Calculated properties

Q: What does r2SCAN with independent particles and r2SCAN's gap, where absorption reaches 1 per μm give for cubic zirconium oxysulfide (remark: by direct transitions alone, 0.65 eV above the indirect gap)?
A: The photon energy at which the absorption coefficient reaches 1 μm⁻¹ is 3.50 eV.

Q: What does an independent-particle absorption spectrum (r2SCAN, shifted to HSE06's gap) give for hexagonal antiperovskite Ba3SbN?
A: The photon energy at which the absorption coefficient reaches 1 μm⁻¹ is 1.70 eV, the high-frequency dielectric constant ε∞ in the independent-particle approximation is 8.39, the polarization anisotropy of the absorption onset is 0.08 eV and the calculated absorption onset relative to the band gap is 0.22 eV.